Computed values

Within optB88-vdW, NaMgBiO4 (space group I-4) (at 20 GPa) is found to have a mean atomic volume of 11 Å^3/atom. Within rVV10, trigonal SnI2 (space group P3m1) (+2.25% shear strain between [0001] and [1-100]) is found to have a strain energy E_s of 0.536 meV atom⁻¹ and a shearing stress (τ) of 0.184 GPa. Within PBEsol+DMFT, tetragonal TiRu2Sb (space group P4/mmm) is found to have a largest local d moment surviving at long times in the paramagnet of 0.104 μ_B, a largest instantaneous d-electron local moment of 1.544 μ_B and a mass enhancement factor of 1.153. monoclinic LiAg3Ge2O6 (space group P2_1) was studied in r2SCAN+D3(BJ), where its calculated bandgap energy equals 0.8 eV. tetragonal Cs2SCl4Br2 (space group I4/mmm) was studied in WC, where its bulk modulus equals 13 GPa. VPtS3Te (space group P3m1) was studied in rVV10, where its lowest Γ-point phonon frequency excluding acoustic modes (imaginary reported as negative) equals 24.25 cm⁻¹. monoclinic Ta2CuPdAl2 (space group C2/m) was studied in SevenNet-0 (machine-learned potential), where its E_form equals -0.4 eV atom⁻¹. PbGeSi (space group C2/m) (on the lattice of SnGeSi) was studied in PBEsol, where its calculated bandgap energy equals 0.0 eV. Within PBEsol+D3, monoclinic CsHgBrCl2 (space group P2_1/m) (remark: doubtful) is found to have a m_h* (harmonic average over directions) of 1.621 m_e. Within LAK, triclinic CuAgZnSiSTe3 (space group P1) (remark: doubtful) is found to have a m_h* (harmonic average over directions) of 0.326 m_e. tetragonal K2TeO4 (space group I4/mmm) was studied in PET-OMat-S (machine-learned potential), where its bulk modulus equals 61 GPa. trigonal Ti3MoSi2 (space group P-3m1) was studied in PBEsol, where its basal-plane resistivity scaling figure of merit (ρ_0λ) equals 14.41 10⁻¹⁶ Ω m², its ρλ figure of merit for c-axis transport equals 10.52 10⁻¹⁶ Ω m², its Poisson's ratio from the Hill-averaged bulk and shear moduli equals 0.362, its aggregate compressional wave velocity V_P equals 6.587 km s⁻¹, its aggregate shear-wave velocity V_S equals 3.065 km s⁻¹ and its Debye characteristic temperature from elastic data equals 421.7 K.